formula	system	theory	remark	shortest bond length Si-H [Å]	longest bond length Si-H [Å]	bond length Si-O (to the surface) [Å]	height above the adsorbate-free surface's top heavy atom [Å]
amorphous Al2O3 with 7.2 OH per nm²	Si atom (in SiH3; bonded to 3 H, and to O of the surface) of the adsorbed product of the step O-H* + SiH3(NiPr2) → O-SiH3* + HNiPr2, coverage 0.90 per nm²	r2SCAN+rVV10	one small patch, and a learned potential made the glass; the surface is metastable, as it has a lower form; the product may have lower forms	1.48	1.50	1.61	0.2